DFT results

transition-state theory on r²SCAN+rVV10 run on single Mg adatom at an A step (with a square microfacet) of Ag(111) (remark: this method missed its lab check on barriers) finished: rate per path of descending the step by a hop (25 °C) = 7.1e+06 s⁻¹, rate per path of descending the step by a hop (100 °C) = 9.5e+07 s⁻¹, rate per path of descending the step by a hop (250 °C) = 1.8e+09 s⁻¹, rate per path of descending the step by a hop (400 °C) = 9.4e+09 s⁻¹